Formula, Space group, Case, Method, Remark, Result
(100) Ni2SrSi2N surface, I4/mmm, slab thickness = 5.7 Å, DFT-PBEsol, -, density of states within about 0.2 eV of the Fermi energy 0.425 states/eV per atom
(010) TaCaBa2O6 surface, C2/m, slab thickness = 8.9 Å, HISS, -, density of states within about 0.2 eV of the Fermi energy 0.439 states/eV per atom
(10-10) Pt3Ba surface, R-3m, slab thickness = 3.9 Å, HSE12s, -, density of states within about 0.2 eV of the Fermi energy 0.511 states/eV per atom
(010) Al2In4Sr3 surface, C2/m, slab thickness = 4.9 Å, HISS, -, density of states within about 0.2 eV of the Fermi energy 0.419 states/eV per atom
(010) Nb3Ag2Se6Te surface, Amm2, slab thickness = 10.2 Å, DFT-HSE06, doubtful, density of states within about 0.2 eV of the Fermi energy 0.194 states/eV per atom
Nb4B2SnAs, P-6m2, "(11-20) surface, 6.6 Å film", DFT-PBEsol, -, density of states within about 0.2 eV of the Fermi energy 0.603 states/eV per atom
ScYCS, R3m, -, EV93, -, density of states within about 0.2 eV of the Fermi energy 0.031 states/eV per atom
AlHf4C2Se, P-6m2, -, HISS, -, density of states within about 0.2 eV of the Fermi energy 0.141 states/eV per atom
(110) CuAuNi2 surface, P4mm, slab thickness = 7.7 Å, DFT-PBEsol, -, density of states within about 0.2 eV of the Fermi energy 1.251 states/eV per atom; spin polarisation of the electronic states near the Fermi level -65.95 %; largest local magnetic moment (spin contribution) 0.622 μ_B
RhMgSb, F-43m, -, r²SCAN-L, -, density of states within about 0.2 eV of the Fermi energy 0.594 states/eV per atom; mean Fermi speed 7.089 10⁵ m/s
AgZnGa, P3m1, -, DFT (LDA), -, density of states within about 0.2 eV of the Fermi energy 0.313 states/eV per atom; mean Fermi speed 10.24 10⁵ m/s
MgPd2Cu, -, "(110) film, about 11 Å thick, with Au for the outermost Cu", DFT-r2SCAN, -, density of states within about 0.2 eV of the Fermi energy 0.235 states/eV per atom
(010) Ni5Mg surface, Cmmm, slab thickness = 10.7 Å, WC, -, density of states within about 0.2 eV of the Fermi energy 1.394 states/eV per atom; spin polarisation of the electronic states near the Fermi level -72.33 %; largest local magnetic moment (spin contribution) 0.591 μ_B
Zr3Ir2PdAl3, P-62m, "(10-10) surface, 6.2 Å film", DFT-r2SCAN, -, density of states within about 0.2 eV of the Fermi energy 0.882 states/eV per atom
(010) RuCa2Si2 surface, C2/m, slab thickness = 8.5 Å, TASK, -, density of states within about 0.2 eV of the Fermi energy 0.308 states/eV per atom
(010) Al3Mn2Si2 surface, Cm, slab thickness = 6.0 Å, DFT-PBEsol, -, density of states within about 0.2 eV of the Fermi energy 0.425 states/eV per atom; spin polarisation of the electronic states near the Fermi level -63.25 %; largest local magnetic moment (spin contribution) 2.346 μ_B